Computed values

| Formula | System | Theory | Remark | Result |
|---|---|---|---|---|
| isolated slab with 8 metal-atom layers built from bulk P42/nmc HfO₂ in the (110) orientation | indices for (a, b, c) = (3.6, 3.6, 5.2) Å, 2 H₂O(ads) per 26 Å² on each side | PBEsol on r²SCAN+rVV10 geometries | not checked against measurements | E_rel of the parent crystal (reference: bulk monoclinic P21/c) 134.8 meV per cation |
| Pca2_1 Hf₀.₅Zr₀.₅O₂ (001) slab in vacuum (6 cation layers) | polar axis c, Hf and Zr in alternate planes, with 1 × (O²⁻ added on the positive face and O²⁻ taken off on the negative face) per 26 Å² cell, faces named by its polarization as cut | HSE06 on r²SCAN+rVV10 geometries | not checked against measurements | E_rel of the parent crystal (reference: bulk monoclinic P21/c) 67.1 meV per cation |
| a free-standing (101) film of 8 cation layers cut from polar orthorhombic (Pca21) ZrO2 | polar axis c, 1×2 cell, with 1 × (F⁻ added on the positive face and O replaced by F on the negative face) per 74 Å² cell | LDA on r²SCAN+rVV10 geometries | not checked against measurements | E_rel of the parent crystal (reference: bulk monoclinic P21/c) 40.1 meV per cation; electron potential energy in vacuum outside the positive polar surface minus that outside the negative one -0.12 eV |